First-principles data

non-crystalline In2O3, O atom (bonded to 4 In; 3.08 Å from the defect) at an O vacancy (charge +2; the missing O was bonded to 3 In; nearest metals In at 2.1 Å, In at 2.1 Å, In at 2.3 Å, In at 3.5 Å and In at 3.6 Å) by r²SCAN (remark: such values missed their lab check; a learned potential made the glass; includes a lasting rearrangement of the glass) -> electric quadrupole coupling constant C_Q of the O-17 nucleus 2.46 MHz, quadrupolar asymmetry 0.41